Simulation summary

Formula  Symmetry  System  Theory  Result
Ag2BaSe2  I4_1/amd, No. 141  -  r2SCAN  modulus of elasticity in shear 11 GPa; Young's modulus 30 GPa
Co3GaMn2  Cmmm, No. 65  (010) slab  r2SCAN  surface energy 1.85 J/m2